Simulation summary

compound  symmetry  theory  second-order elastic constant C33 [GPa]  second-order elastic constant C44 [GPa]  VRH Poisson's ratio  polycrystalline P-wave velocity [km s⁻¹]  polycrystalline transverse sound velocity [km s⁻¹]  Debye temperature (elastic) [K]
YPdAs  #186  PBEsol  130.2  49.59  0.316  4.755  2.465  306.2
V2Pt3Zn  #123  PBEsol  356.9  126.5  0.284  5.173  2.839  392.3